First-principles data

With DFT-PBEsol, we obtain for tetragonal SrBaSbCl (P4/mmm) a minimum optical phonon frequency ω<sub>min</sub> at the Γ point (imaginary modes negative) of 18.21 cm-1.
Calculations on calcite-type ScBO3 (R-3c) with MACE-MPA-0 (machine-learned potential) yield a minimum optical phonon frequency ω<sub>min</sub> at the Γ point (imaginary modes negative) of 171.9 cm-1.
With DFT-PBEsol, we obtain for trigonal Ga<sub>2</sub>InLuO<sub>6</sub> (P-3m1) (biaxial ε<sub>∥</sub> = -3%, (0001) plane) a minimum optical phonon frequency ω<sub>min</sub> at the Γ point (imaginary modes negative) of 75.08 cm-1.
With PET-OMat-S (machine-learned potential), we obtain for hexagonal WHfN<sub>2</sub> (P-6m2) a minimum optical phonon frequency ω<sub>min</sub> at the Γ point (imaginary modes negative) of 126.7 cm-1.